clean Ru(0001) surface, surface Ru atom (bonded to H and 9 Ru, and to Si of the adsorbate; 0.1 Å above the adsorbate-free surface's top heavy atom; one of 3 alike) beside reacted SiH3(NiPr2) (split into C6H14NSi (on Ru) and 3 × H (on Ru)), coverage 0.99 per nm² by r²SCAN+rVV10 (remark: other products may be lower) => bond length d(Ru-H) 1.81 angstrom, minimum bond distance r_min(Ru–Ru) 2.61 angstrom, upper end of the Ru–Ru bond-length range 2.81 angstrom, d(Ru–Si_ads) 2.35 angstrom
bare RuAl(110) surface, surface Ru atom (bonded to H, 6 Al and 4 Ru, and to C and Zn of the adsorbate; 0.2 Å above the adsorbate-free surface's top heavy atom; one of 2 alike) beside intact adsorbed ZnEt2, coverage 1.00 per nm² by r²SCAN+rVV10 (remark: at best metastable, as a reacted form is lower) => bond length d(Ru-H) 2.01 angstrom, minimum Ru–Al bond length 2.59 angstrom, largest bond length d(Ru–Al) 2.70 angstrom, minimum bond distance r_min(Ru–Ru) 3.03 angstrom, upper end of the Ru–Ru bond-length range 3.15 angstrom, d(Ru–C_ads) 2.46 angstrom